At the r2SCAN on HSE06 geometries level, copper incorporated on the aluminum sublattice (CuAl) in alpha-aluminium oxide [R-3c] (charge 0, spin 1, about C3 symmetry, nucleus: Al with 6 O at 1.86 to 1.97 Å, 2.79 Å from the atom with the most spin, mean of 3 alike) (remark: the isotropic part lacks core polarization) shows an isotropic ²⁷Al hyperfine coupling a of -4.31 MHz and an axial ²⁷Al hyperfine coupling b (A∥ = a + 2b) of 0.58 MHz.